{"compound": "Ag2InGa", "space_group": "R-3m", "method": "r2SCAN", "principal EFG component Vzz at the Ga site [×10²¹ V/m²]": -6.15, "quadrupole asymmetry parameter for gallium": 0.00, "modulus of the gallium nuclear quadrupole coupling e²Qq/h [MHz]": 25.4, "highest NQR transition frequency for Ga [MHz]": 12.7}
{"compound": "Rb2CaCuCl5", "space_group": "Cmc21", "method": "r2SCAN+rVV10", "hole effective mass along the a axis [m0]": 1.4, "hole effective mass along the c axis [m0]": 6.4}
{"compound": "Y2ZrInN", "space_group": "P4/mmm", "method": "r2SCAN", "stiffness matrix element C11 [GPa]": 182, "stiffness matrix element C12 [GPa]": 33.8, "stiffness matrix element C13 [GPa]": 68.6, "stiffness matrix element C33 [GPa]": 238, "stiffness matrix element C44 [GPa]": 67.3, "stiffness matrix element C66 [GPa]": 56.7}
{"compound": "Mg2Pd5In", "space_group": "Pbam", "method": "r2SCAN", "reflectivity (450 nm) [%]": 59, "reflectivity (550 nm) [%]": 63, "reflectivity (633 nm) [%]": 66, "reflectivity (650 nm) [%]": 67}
{"compound": "TlRaIO6", "space_group": "P312", "method": "r2SCAN", "cell volume per atom [Å³/atom]": 17}
{"compound": "Ag2Cu(NO3)4", "space_group": "P-1", "method": "r2SCAN", "effective density of states in the valence band at room temperature [cm^-3]": 1.9e+20, "splitting between the top valence band and the next same-spin band [eV]": 0.03, "ΔE to VB top of opposite spin [eV]": 0.19}
{"compound": "Ag5Mn2Cl12", "space_group": "C2/m", "method": "r2SCAN+U", "unscreened plasma frequency [eV]": 1.28, "square root of the mean-square Fermi velocity [×10⁵ m/s]": 1.92, "λ × ρ0 [×10⁻¹⁶ Ω m²]": 68.7, "plasma frequency along the direction where it is lowest [eV]": 0.49, "maximum plasma frequency [eV]": 1.91, "ρ × λ (best axis) [×10⁻¹⁶ Ω m²]": 37.8}
{"compound": "LaScS2", "space_group": "R-3m", "method": "r2SCAN", "unscreened plasma frequency [eV]": 5.16, "square root of the mean-square Fermi velocity [×10⁵ m/s]": 7.00, "λ × ρ0 [×10⁻¹⁶ Ω m²]": 13.6, "plasma frequency along the direction where it is lowest [eV]": 5.03, "maximum plasma frequency [eV]": 5.42, "ρ × λ (best axis) [×10⁻¹⁶ Ω m²]": 12.4}
{"compound": "YScAu4Zn2", "space_group": "R-3m", "method": "r2SCAN", "hyperbolic window width [eV]": 0.00, "mean imaginary dielectric constant ε₂ due to interband transitions at wavelengths of 800 to 2500 nm": 29}
{"compound": "BiCd2HfO6", "space_group": "R3", "method": "r2SCAN", "principal EFG component Vzz at the Bi site [×10²¹ V/m²]": 4.66, "quadrupole asymmetry parameter for bismuth": 0.00, "modulus of the bismuth nuclear quadrupole coupling e²Qq/h [MHz]": 47.5, "highest NQR transition frequency for Bi [MHz]": 7.92, "principal EFG component Vzz at the Hf site [×10²¹ V/m²]": 3.18, "quadrupole asymmetry parameter for hafnium": 0.00}
{"compound": "Ta3Ge2", "space_group": "P4/mbm", "method": "r2SCAN", "principal EFG component Vzz at the Ge site [×10²¹ V/m²]": 6.41, "quadrupole asymmetry parameter for germanium": 0.40, "modulus of the germanium nuclear quadrupole coupling e²Qq/h [MHz]": 30.4, "highest NQR transition frequency for Ge [MHz]": 5.00}
{"compound": "CsLaCdS3", "space_group": "Cmcm", "method": "r2SCAN+rVV10 shifted to the HSE06 gap", "long-wavelength refractive index": 2.16, "electronic dielectric constant": 4.66, "refractive index at 589 nm": 2.25, "optical birefringence (λ → ∞)": 0.101, "birefringence at 589 nm": 0.119, "Abbe number Vd": 16}